| Crystal | Symmetry | System | Theory | Remark | Result |
|---|---|---|---|---|---|
| LiYb2YSeS3 | #62 | - | r²SCAN | - | mean surface energy of the equilibrium shape 0.55 J/m²; share of the equilibrium shape on its main form of face 68 %; flatness of the equilibrium shape 1; elongation of the equilibrium shape 1.05; sphericity of the equilibrium shape 0.81; formation energy of a 5 nm particle -2.126 eV per atom |
| CdBeS2 | #33 | (1 1 0) surface | r²SCAN | - | surface energy 0.48 J/m² |
| Fe2GaB2H | #65 | - | r²SCAN | - | formation energy 0.04 eV per atom |
| ScAlSiTe | P-3m1 | - | r2SCAN+rVV10 | - | volume 23.6 Å³ per atom |
| Hg2GeTe3Se | #81 | Cu_i | r²SCAN | in a cell of 28 atoms, may include the filling of a band | binding energy of one added Cu atom -0.33 eV |
| NaSnP | #186 | - | r²SCAN | - | formation energy -0.40 eV per atom |
| Ta16GeS3 | #99 | - | a learned potential, on a structure that the potential relaxed and DFT didn't | - | volume by a learned potential, on a structure that it relaxed and DFT didn't 17.34 Å³ per atom; formation energy by a learned potential, on a structure that it relaxed and DFT didn't -0.324 eV per atom; energy above rivals by a learned potential, on a structure that it relaxed and DFT didn't 92 meV per atom |
| MgNiO2 | #83 | ion: O, by: vacancy, directions: 1 | HSE06 (on a learned potential's structures, which DFT didn't relax again where its forces were small, with any size correction from that potential's own relaxations, and in HSE06's lattice) | here with no correction for the supercell's size | migration barrier for O by vacancies along the easiest path, by HSE06 2.75 eV |
| LuSiBO5 | P21/c | - | r²SCAN | - | formation energy -3.21 eV per atom |
| NaBiO3 | P-1 | - | r2SCAN+rVV10 | - | shear modulus 28 GPa; Young's modulus 74 GPa |
| BaLa27As26 | #221 | - | r2SCAN+rVV10 | - | net magnetic moment 0.00 μB per atom |
| IrSnGe3 | #152 | - | r²SCAN | - | bulk modulus 111 GPa |
| KTcO3 | #221 | - | r2SCAN+rVV10 | - | net magnetic moment 0.00 μB per atom |
| Fe3Pd8 | #12 | (1 1 3) surface | r²SCAN | - | surface energy 1.60 J/m² |
| Rb2WSe4 (rubidium tetraselenotungstate) | #62 | H_i | r2SCAN, against HSE06's band edges | - | defect's donor level, below the conduction-band bottom 0.80 eV; defect's acceptor level, above the valence-band top 1.68 eV; defect's deepest level, from the nearer band edge 0.80 eV |
| BaSc4Ir4 | #129 | - | r²SCAN | - | net magnetic moment 0.00 μB per atom |
| Nb4O9(O2) | P1 | - | r²SCAN | - | volume 12.2 Å³ per atom |
| Hf2GaC | #166 | - | r²SCAN | - | formation energy -0.82 eV per atom |
| PrC12Br2 | Cmme | - | r2SCAN+rVV10 | - | formation energy -0.37 eV per atom |
| MoCoGeAs | #11 | - | r²SCAN | - | formation energy -0.13 eV per atom |
| Li4MgO3 | Pbcn | - | HSE | - | formation energy -2.08 eV per atom |
| CuHgTeI | #51 | - | HSE06+D3 | - | formation energy -0.21 eV per atom |
| LuCoC | #131 | - | r²SCAN | - | bulk modulus 145 GPa |
| TiTaCN | P63mc | - | r²SCAN | - | shear modulus 217 GPa; Young's modulus 528 GPa |